{"formula": "ZB GaAs", "case": "gallium-site phosphorus, charge +2, atom: As with 1 P at 2.38 Å and 3 Ga at 2.53 Å, 2.4 Å from the defect", "xc": "PBEsol ΔSCF on r2SCAN geometries", "remark": "such values missed their lab check; one k-point can split like atoms by about 0.3 eV; less sure, as charge may have moved towards the hole", "change in arsenic 3d binding energy from its perfect-crystal value [eV]": 1.03}
{"formula": "Al2O3 on In0.5Ga0.5As(110)", "case": "As atom (bonded to 2 Ga at 2.46 Å and 1 In at 2.67 Å; 2.5 Å from the defect's centre; 0.5 Å into the In0.5Ga0.5As from the interface) at a Ga dangling bond (backed by three As) (charge +1; 1.3 Å into the In0.5Ga0.5As from the interface) in a stack", "xc": "HSE06 ΔSCF", "remark": "atoms' shifts narrowly missed their lab check; one small model of the interface; the alloy is an ordered stand-in", "XPS binding-energy shift of As 3d from the same atom's defect-free value [eV]": 0.57}